Computed values

compound & space group & case & theory & result \\
\hline
Ir & Fm$\bar{3}$m & solute element W at the (111)-oriented free surface, W adatom in a terrace hcp hollow of the unreconstructed stepped (332) surface, 12.5 Å terraces separated by close-packed B steps with triangular microfacets, one adatom per 8.1 Å of step & RPBE on rescaled PBEsol geometries & μ(W) 0.0 Bohr magnetons \\
TaB2 & P6/mmm & W migration by the interstitial mechanism & DFT (r2SCAN) & local magnetic moment on W in the transition state 0 Bohr magnetons; relaxation volume at the saddle point 31.3 Å3; minimum W-B distance at the transition state 2.15 Å; minimum W-Ta distance at the transition state 2.54 Å \\